CH$_{3}$CH(CH$_{3}$)NCCH$_{2}$ on Si-terminated CoSi$_{2}$(111); RPBE//rev-vdW-DF2 (remark: the same calculation in rev-vdW-DF2 missed its lab check on binding energies); free energy of adsorption with harmonic vibrational contributions at 200 °C and 10 Pa 0.34 eV; free energy of adsorption with harmonic vibrational contributions at 300 °C and 10 Pa 0.65 eV; free energy of adsorption with harmonic vibrational contributions at 400 °C and 10 Pa 0.95 eV
(CH3)2NNH2 adsorbed on N-terminated ε-TaN(10-11); r2SCAN+rVV10//rev-vdW-DF2 (remark: the same calculation in rev-vdW-DF2 missed its lab check on binding energies); free energy of adsorption with harmonic vibrational contributions at 200 °C and 10 Pa -0.90 eV; free energy of adsorption with harmonic vibrational contributions at 300 °C and 10 Pa -0.62 eV; free energy of adsorption with harmonic vibrational contributions at 400 °C and 10 Pa -0.35 eV
decomposition of adsorbed MoO(CH$_{3}$)Cl$_{3}$ to adsorbed MoOCl$_{3}$ and adsorbed CH$_{3}$ on the Mo(111) surface; rev-vdW-DF2 (remark: this method missed its lab check; only an estimate, as no saddle converged; a reactant or product has no intact minimum; further bonds break past the saddle); intrinsic activation energy of the surface step, from the adsorbed reactant 1.01 eV
InGaZnO$_{4}$ (amorphous, quench rate = 3 K/ps), O atom (bonded to 2 Ga and 1 Zn; 3.16 Å from the defect) at an O vacancy (charge +2; the missing O was bonded to 1 In, 2 Ga and 1 Zn; nearest metals In at 2.2 Å, Zn at 2.4 Å, Ga at 2.5 Å, Ga at 2.8 Å and In at 3.1 Å); DFT (r2SCAN) (remark: such values missed their lab check; a learned potential made the glass); ¹⁷O C_Q 4.85 MHz; η$_{Q}$ 0.34
gas-phase ion-pair formation e⁻ + SiF4(PMe3) → SiF3(PMe3)⁺ + F⁻ + e⁻; B2GP-PLYP-D3(BJ)//ωB97X-D3(BJ) (remark: not checked against measurements); thermodynamic threshold energy at 0 K 7.93 eV
interstitial H in amorphous In-Ga oxide (In:Ga = 3:1), 180-atom sample no. 3; DD-PBE0 (remark: a learned potential made the glass; not checked against measurements); thermodynamic transition level (+1/-1) below E$_{C}$ (most favorable site per charge state, only hydride configurations at q = -1) -0.97 eV; E$_{c}$ − E(+1/-1), lowest-energy site for each charge state -0.69 eV
amorphous In-Ga oxide (In:Ga = 1:2), Ga atom (neighbours O at 1.86, 1.88 and 1.89 Å; nearest metal Ga at 3.05 Å; 1.75 Å from the defect) with the most spin in its sphere at an O vacancy (charge +1; the missing O was bonded to 1 In and 2 Ga; nearest metals Ga at 1.8 Å, Ga at 1.9 Å, In at 2.0 Å, Ga at 3.0 Å and Ga at 3.3 Å); DFT (r2SCAN) (remark: a learned potential made the glass; this form is never the stable one in HSE06); atomic s spin population ρ$_{s}$ in the PAW sphere 0.097 electrons; n$_{p}$↑ − n$_{p}$↓ within the atomic PAW sphere 0.082 electrons; atomic d spin population ρ$_{d}$ within the PAW radius 0.009 electrons
Ru(0001)/amorphous Al$_{2}$O$_{3}$/Ru(0001) MIM structure, IF1; hybrid DFT (HSE06) (remark: one small model of the interface; run without spin; this method failed its lab check on electron barriers); barrier for holes between the metal Fermi level and the oxide valence band edge 3.01 eV
Al3Sc in Pm-3m, interstitial Al; PBEsol + defect scattering theory (remark: not checked against measurements); dρ_0/dc (c → 0) 9.10 μΩ cm per at.%
formation of cyclo[C(CCH$_{3}$)CCHCHCH]* and H* from cyclo[C(CHCH$_{3}$)CCHCHCH]* on the NiSi(111) facet with Ni/Si termination; rev-vdW-DF2 (remark: not checked against measurements); surface reaction energy ΔE, each adsorbate in its own cell 0.19 eV
non-crystalline In-Ga oxide of metal composition In:Ga = 2:1, O atom (bonded to 2 In and 1 Ga; 3.44 Å from the defect) at an O vacancy (charge 0; the missing O was bonded to 1 In and 2 Ga; nearest metals In at 1.7 Å, Ga at 1.8 Å, Ga at 2.5 Å, Ga at 3.3 Å and In at 3.4 Å); HSE06 on r2SCAN geometries (remark: such values missed their lab check; a learned potential made the glass; includes a lasting rearrangement of the glass); ¹⁷O C_Q 4.78 MHz
one Cr atom on free-standing monolayer 1T-HfSe2 with one Se vacancy in the upper face, where it lands from below; r2SCAN+rVV10; atoms-in-molecules (AIM) charge on Cr 0.83 e; distance of closest approach between Cr and Se atoms 2.40 Å; distance of closest approach between Cr and Hf atoms 3.20 Å